formula & space group & case & functional & remark & result \\
\hline
Mo2V2STe7 & P3m1 & +1% uniaxial strain along [0001] & TASK & - & density of states within about 0.4 eV of the Fermi level 0.312 states/eV per atom; spin polarisation near the Fermi level 25.22 %; largest spin moment on one atom 1.656 μB \\
Sc$_{3}$SiSe$_{2}$ & #12 & Immm-ordered & DFT (PBEsol) & - & density of states within about 0.4 eV of the Fermi level 0.350 states/eV per atom; energy relative to the C2/c order 2.398 meV/atom \\
TaTiO$_{4}$ & #13 & - & DFT (PBEsol) & - & density of states within about 0.4 eV of the Fermi level 0.449 states/eV per atom; spin polarisation near the Fermi level 56.37 %; largest spin moment on one atom 0.618 μB \\
Cu$_{3}$Pt$_{6}$WMo$_{2}$ & #65 & biaxial ε$_{∥}$ = +2%, (001) plane & HSE06 hybrid DFT & - & density of states within about 0.4 eV of the Fermi level 0.379 states/eV per atom \\
SrCoPdO6 & P-31m & +1% uniaxial strain along [0001] & optPBE-vdW & doubtful: a missing or small moment may come from starting with too little spin, or none & density of states within about 0.4 eV of the Fermi level 0.698 states/eV per atom; spin polarisation near the Fermi level -20.59 % \\
Cu$_{10}$Ag$_{4}$PtNi & #6 & - & r2SCAN+SOC & - & density of states within about 0.4 eV of the Fermi level 0.374 states/eV per atom \\
Sn$_{2}$V & #70 & - & r2SCAN meta-GGA & - & density of states within about 0.4 eV of the Fermi level 0.644 states/eV per atom; shear modulus (Hill average) 55.89 GPa; Young's modulus (Hill average) 142.1 GPa; Poisson's ratio (Hill average) 0.271; longitudinal speed of sound in a polycrystal 4.735 km/s; transverse speed of sound in a polycrystal 2.655 km/s \\
Sn$_{3}$Ge$_{2}$Si & #156 & biaxial ε$_{∥}$ = +1.5%, (0001) plane & r2SCAN meta-GGA & - & density of states within about 0.4 eV of the Fermi level 0.108 states/eV per atom; energy relative to the unstrained cell 4.259 meV/atom; mean in-plane stress, positive in tension 1.633 GPa \\